Calculated properties

* wurtzite AlN (P63mc), B on Al's site next to B on Al's site, charge +1, spin 1/2, about C1 symmetry, nucleus: N with 1 B at 1.60 Å and 2 Al at 1.94 to 1.96 Å, with the most spin: HSE06 a_iso(¹⁴N) 28.0 MHz, axial part b of the ¹⁴N hyperfine interaction (A∥ = a_iso + 2b) 37.7 MHz, ¹⁴N nuclear quadrupole coupling constant 4.93 MHz, asymmetry parameter of the electric-field-gradient (EFG) tensor 0.44, N↑ − N↓ in the atom's Voronoi cell 0.808 electrons, spin-up minus spin-down s occupation in the atom's PAW sphere 0.020 electrons